DFT results

We ran MACE-MPA-0 (machine-learned potential) on an isolated sheet of ZrSe₂ (uniaxially strained by +2.4% along a shortest lattice vector) and found that its wavenumber of the lowest-lying optical phonon at the Brillouin zone centre (negative if imaginary) is 111.2 cm⁻¹. When CoNiCu (#44) is calculated with PET-OMat-S (machine-learned potential), the wavenumber of the lowest-lying optical phonon at the Brillouin zone centre (negative if imaginary) is 165.9 cm⁻¹. We ran PET-OMat-S (machine-learned potential) on Pd₅CoGe₃ (#38) and found that its wavenumber of the lowest-lying optical phonon at the Brillouin zone centre (negative if imaginary) is 56.51 cm⁻¹. We ran MACE-MPA-0+D3(BJ) (machine-learned potential) on ScSbSe₂Te (#160) and found that its wavenumber of the lowest-lying optical phonon at the Brillouin zone centre (negative if imaginary) is 62.03 cm⁻¹. When CoCu₃ (#187) is calculated with MACE-MPA-0 (machine-learned potential), the wavenumber of the lowest-lying optical phonon at the Brillouin zone centre (negative if imaginary) is 75.43 cm⁻¹. We ran MACE-MPA-0 (machine-learned potential) on CaMgOS (#160) and found that its wavenumber of the lowest-lying optical phonon at the Brillouin zone centre (negative if imaginary) is 129.4 cm⁻¹. When Al₂Ta (#191) is calculated with RPBE, the wavenumber of the lowest-lying optical phonon at the Brillouin zone centre (negative if imaginary) is 112.3 cm⁻¹. We ran SevenNet-l3i5 (machine-learned potential) on V₄CN₃ (#221) and found that its wavenumber of the lowest-lying optical phonon at the Brillouin zone centre (negative if imaginary) is -140.3 cm⁻¹. We ran DFT (LDA) on Ga₂PBr (#160) and found that its wavenumber of the lowest-lying optical phonon at the Brillouin zone centre (negative if imaginary) is 41.38 cm⁻¹. When ordered Ge₀.₁₂₅Si₀.₈₇₅ (#160) (constrained to the SnSi₇ lattice) is calculated with DFT (PBEsol), the wavenumber of the lowest-lying optical phonon at the Brillouin zone centre (negative if imaginary) is 78.29 cm⁻¹. We ran r²SCAN+rVV10 on Hg₂ZnS₂Se (#156) (-3% uniaxial deformation along [11̄00]) and found that its wavenumber of the lowest-lying optical phonon at the Brillouin zone centre (negative if imaginary) is 15.46 cm⁻¹. We ran PBE+D4 on ordered Cd₀.₂₅Zn₀.₇₅S (#38) and found that its wavenumber of the lowest-lying optical phonon at the Brillouin zone centre (negative if imaginary) is -28.25 cm⁻¹. We ran DFT (PBE) on rutile HfO₂ (pressurized to 12 GPa) and found that its wavenumber of the lowest-lying optical phonon at the Brillouin zone centre (negative if imaginary) is 65.44 cm⁻¹ and its ε_∞ (isotropic average) is 4.647. In experiments on HfO2 (phase not stated) at ambient pressure, the electronic permittivity is 4 (from refractive index squared). We ran DFT (PBEsol) on wurtzite InP (#186) (-1.6% uniaxial deformation along [11̄00]) and found that its wavenumber of the lowest-lying optical phonon at the Brillouin zone centre (negative if imaginary) is 49.58 cm⁻¹. We ran SevenNet-0+D3(BJ) (machine-learned potential) on In₂Ga₃AlP₆ (#156) and found that its wavenumber of the lowest-lying optical phonon at the Brillouin zone centre (negative if imaginary) is 34.93 cm⁻¹. When ZrPtSe4 (P2/m) is calculated with PBE+D3(BJ), the wavenumber of the lowest-lying optical phonon at the Brillouin zone centre (negative if imaginary) is -114.7 cm⁻¹. When 2H-ScCuO₂ (biaxially strained by -1.2% in the (101̄0) plane) is calculated with DFT (PBEsol), the wavenumber of the lowest-lying optical phonon at the Brillouin zone centre (negative if imaginary) is 41.15 cm⁻¹. When ordered RbO₃Br₀.₅Cl₀.₅ (#8) is calculated with SevenNet-l3i5 (machine-learned potential), the wavenumber of the lowest-lying optical phonon at the Brillouin zone centre (negative if imaginary) is 45.17 cm⁻¹. We ran DFT (PBE) on ordered Hg₀.₅Mg₀.₅Se₀.₅Te₀.₅ (#160) and found that its wavenumber of the lowest-lying optical phonon at the Brillouin zone centre (negative if imaginary) is 32.35 cm⁻¹. When ScZrTaV (#25) is calculated with DFT (PBEsol), the wavenumber of the lowest-lying optical phonon at the Brillouin zone centre (negative if imaginary) is 100.9 cm⁻¹. When wurtzite Si₀.₅Ge₀.₅ (#186) is calculated with GFN1-xTB (tight binding), the wavenumber of the lowest-lying optical phonon at the Brillouin zone centre (negative if imaginary) is 62.24 cm⁻¹. When MgPb4S3Se2 (Cm) is calculated with PET-OMAD-S (machine-learned potential), the wavenumber of the lowest-lying optical phonon at the Brillouin zone centre (negative if imaginary) is 39.04 cm⁻¹. When V₆CoCu (#187) is calculated with MACE-MPA-0 (machine-learned potential), the wavenumber of the lowest-lying optical phonon at the Brillouin zone centre (negative if imaginary) is -84.99 cm⁻¹. When ordered Sn₀.₂₅Si₀.₇₅ (#42) (+1% uniaxial deformation along [001]) is calculated with DFT (LDA), the wavenumber of the lowest-lying optical phonon at the Brillouin zone centre (negative if imaginary) is 98.75 cm⁻¹.